Crystal; Symmetry; Case; Theory; Result; measured
NbHf₂CN₂; No. 156; -; r²SCAN; "elastic stiffness constant C33 469.2 GPa; elastic stiffness constant C44 205.3 GPa; Poisson's ratio (Voigt–Reuss–Hill average) 0.227; longitudinal wave velocity of the polycrystalline aggregate 6.633 km/s; isotropic aggregate VS 3.941 km/s; Debye temperature ΘD from the average sound velocity 574.1 K"; -
RbO₃Br; No. 160; -; PBEsol; "elastic stiffness constant C33 24.83 GPa; elastic stiffness constant C44 13.87 GPa; Poisson's ratio (Voigt–Reuss–Hill average) 0.228; longitudinal wave velocity of the polycrystalline aggregate 3.066 km/s; isotropic aggregate VS 1.820 km/s; Debye temperature ΘD from the average sound velocity 230.5 K"; -
RuTiGe; No. 129; -; PBEsol; "elastic stiffness constant C33 271.9 GPa; elastic stiffness constant C44 26.12 GPa; isotropically averaged Drude plasma energy 3.256 eV; free-carrier plasma energy in the ab plane 3.333 eV; ħω_p,c 3.096 eV; orientation-averaged ρλ product 20.55 10⁻¹⁶ Ω m²"; -
epsilon-ZrH2; I4/mmm; -; r²SCAN; "elastic stiffness constant C33 162.8 GPa; elastic stiffness constant C44 31.24 GPa; isotropically averaged Drude plasma energy 3.728 eV; free-carrier plasma energy in the ab plane 3.696 eV; ħω_p,c 3.791 eV; orientation-averaged ρλ product 19.53 10⁻¹⁶ Ω m²"; -
VTaN; No. 129; -; r²SCAN; "elastic stiffness constant C33 450.9 GPa; elastic stiffness constant C44 129.6 GPa; Poisson's ratio (Voigt–Reuss–Hill average) 0.274; longitudinal wave velocity of the polycrystalline aggregate 6.562 km/s; isotropic aggregate VS 3.661 km/s; Debye temperature ΘD from the average sound velocity 537.1 K"; -
Os₂LaSi₂; No. 139; -; PBEsol; "elastic stiffness constant C33 209.6 GPa; elastic stiffness constant C44 86.66 GPa; Poisson's ratio (Voigt–Reuss–Hill average) 0.268; longitudinal wave velocity of the polycrystalline aggregate 4.915 km/s; isotropic aggregate VS 2.769 km/s; Debye temperature ΘD from the average sound velocity 353.2 K"; -
wurtzite CdS; P63mc; -; PBEsol; "elastic stiffness constant C33 94.94 GPa; elastic stiffness constant C44 15.08 GPa; Poisson's ratio (Voigt–Reuss–Hill average) 0.371; longitudinal wave velocity of the polycrystalline aggregate 4.176 km/s; isotropic aggregate VS 1.890 km/s; Debye temperature ΘD from the average sound velocity 217.8 K"; C33 93.8 GPa (hexagonal, class 6mm), C44 14.9 GPa (hexagonal, single crystal, 298 K), Poisson's ratio 0.38 (hexagonal, polycrystal, 293 K), longitudinal speed of sound 4500 m/s (hexagonal, point group 6mm, single crystal, extensional mode), transverse speed of sound 1800 m/s, or 1.8 km/s (hexagonal, class 6mm, piezoelectrically stiffened shear mode v4D), Debye temperature 219.32 K (wurtzite, from elastic constants)
AlNbTiC; No. 187; -; r²SCAN; "elastic stiffness constant C33 296.3 GPa; elastic stiffness constant C44 133.2 GPa; Poisson's ratio (Voigt–Reuss–Hill average) 0.207; longitudinal wave velocity of the polycrystalline aggregate 7.957 km/s; isotropic aggregate VS 4.834 km/s; Debye temperature ΘD from the average sound velocity 657.5 K"; -
NbTa₃C₄; No. 139; -; r²SCAN; "elastic stiffness constant C33 739.6 GPa; elastic stiffness constant C44 190.8 GPa; Poisson's ratio (Voigt–Reuss–Hill average) 0.218; longitudinal wave velocity of the polycrystalline aggregate 7.100 km/s; isotropic aggregate VS 4.265 km/s; Debye temperature ΘD from the average sound velocity 628.8 K"; -
NaNS₃; No. 167; -; PBEsol; "elastic stiffness constant C33 13.20 GPa; elastic stiffness constant C44 7.96 GPa; Poisson's ratio (Voigt–Reuss–Hill average) 0.311; longitudinal wave velocity of the polycrystalline aggregate 3.670 km/s; isotropic aggregate VS 1.923 km/s; Debye temperature ΘD from the average sound velocity 242.9 K"; -
hexagonal Na3Sb; P63/mmc; -; PBEsol; "elastic stiffness constant C33 48.17 GPa; elastic stiffness constant C44 8.59 GPa; Poisson's ratio (Voigt–Reuss–Hill average) 0.243; longitudinal wave velocity of the polycrystalline aggregate 3.701 km/s; isotropic aggregate VS 2.157 km/s; Debye temperature ΘD from the average sound velocity 231.9 K"; -
WNbSi4; P4/mmm; -; PBEsol; "elastic stiffness constant C33 478.7 GPa; elastic stiffness constant C44 207.6 GPa; Poisson's ratio (Voigt–Reuss–Hill average) 0.178; longitudinal wave velocity of the polycrystalline aggregate 7.479 km/s; isotropic aggregate VS 4.680 km/s; Debye temperature ΘD from the average sound velocity 638.6 K"; -
AlSc₂C₂; No. 139; -; PBEsol; "elastic stiffness constant C33 332.7 GPa; elastic stiffness constant C44 82.56 GPa; isotropically averaged Drude plasma energy 4.623 eV; free-carrier plasma energy in the ab plane 4.730 eV; ħω_p,c 4.402 eV; orientation-averaged ρλ product 11.23 10⁻¹⁶ Ω m²"; -
beryllium sulfate; No. 82; (001) biaxial strain, ε = -2.4%; PBEsol; "elastic stiffness constant C33 106.7 GPa; elastic stiffness constant C44 38.34 GPa; strain-induced change in total energy 2.428 meV per atom; half-trace of the in-plane stress tensor (compression negative) -1.136 GPa; Poisson's ratio (Voigt–Reuss–Hill average) 0.133; longitudinal wave velocity of the polycrystalline aggregate 5.694 km/s"; -
AlGaP₂; No. 156; (0001) biaxial strain, ε = +2%; PBEsol; "elastic stiffness constant C33 166.8 GPa; elastic stiffness constant C44 39.24 GPa; strain-induced change in total energy 9.408 meV per atom; half-trace of the in-plane stress tensor (compression negative) 3.628 GPa; Poisson's ratio (Voigt–Reuss–Hill average) 0.241; longitudinal wave velocity of the polycrystalline aggregate 6.601 km/s"; -
rhombohedral aluminum carbide; -; uniaxial [0001] strain of +1.6%; PBEsol; "elastic stiffness constant C33 338.0 GPa; elastic stiffness constant C44 101.6 GPa; strain-induced change in total energy 3.065 meV per atom; uniaxial tensile stress (negative in compression) 5.442 GPa; Poisson's ratio (Voigt–Reuss–Hill average) 0.213; longitudinal wave velocity of the polycrystalline aggregate 10.21 km/s"; -
TaTi₂ZrN₄; No. 99; -; PBEsol; "elastic stiffness constant C33 601.0 GPa; elastic stiffness constant C44 126.1 GPa; Poisson's ratio (Voigt–Reuss–Hill average) 0.261; longitudinal wave velocity of the polycrystalline aggregate 7.801 km/s; isotropic aggregate VS 4.435 km/s; Debye temperature ΘD from the average sound velocity 674.8 K"; -
Hf₂TaC₃; No. 164; -; PBEsol; "elastic stiffness constant C33 534.3 GPa; elastic stiffness constant C44 232.1 GPa; isotropically averaged Drude plasma energy 5.203 eV; free-carrier plasma energy in the ab plane 5.186 eV; ħω_p,c 5.237 eV; orientation-averaged ρλ product 13.30 10⁻¹⁶ Ω m²"; -
In2PN; R3m; -; PBEsol; "elastic stiffness constant C33 171.5 GPa; elastic stiffness constant C44 27.68 GPa; Poisson's ratio (Voigt–Reuss–Hill average) 0.339; Vickers hardness (empirical model) 4.722 GPa; longitudinal wave velocity of the polycrystalline aggregate 4.758 km/s; isotropic aggregate VS 2.351 km/s"; -
WC-type ZrS; P-6m2; -; PBEsol; "elastic stiffness constant C33 301.6 GPa; elastic stiffness constant C44 145.2 GPa; Poisson's ratio (Voigt–Reuss–Hill average) 0.245; longitudinal wave velocity of the polycrystalline aggregate 6.881 km/s; isotropic aggregate VS 3.999 km/s; Debye temperature ΘD from the average sound velocity 510.8 K"; -
Al2InN3; P-3m1; -; PBEsol; "elastic stiffness constant C33 530.5 GPa; elastic stiffness constant C44 137.8 GPa; Poisson's ratio (Voigt–Reuss–Hill average) 0.225; longitudinal wave velocity of the polycrystalline aggregate 8.498 km/s; isotropic aggregate VS 5.062 km/s; Debye temperature ΘD from the average sound velocity 782.3 K"; -
ZrSnSe₄; No. 82; -; LDA; "elastic stiffness constant C33 35.52 GPa; elastic stiffness constant C44 10.20 GPa; Poisson's ratio (Voigt–Reuss–Hill average) 0.332; longitudinal wave velocity of the polycrystalline aggregate 2.461 km/s; isotropic aggregate VS 1.236 km/s; Debye temperature ΘD from the average sound velocity 135.4 K"; -
SrGaSiH; P3m1; -; PBEsol; "elastic stiffness constant C33 65.83 GPa; elastic stiffness constant C44 44.40 GPa; Poisson's ratio (Voigt–Reuss–Hill average) 0.179; longitudinal wave velocity of the polycrystalline aggregate 5.199 km/s; isotropic aggregate VS 3.250 km/s; Debye temperature ΘD from the average sound velocity 406.4 K"; -
TiZr₂NbN₄; No. 123; -; r²SCAN; "elastic stiffness constant C33 564.0 GPa; elastic stiffness constant C44 134.6 GPa; Poisson's ratio (Voigt–Reuss–Hill average) 0.257; longitudinal wave velocity of the polycrystalline aggregate 8.415 km/s; isotropic aggregate VS 4.813 km/s; Debye temperature ΘD from the average sound velocity 712.6 K"; -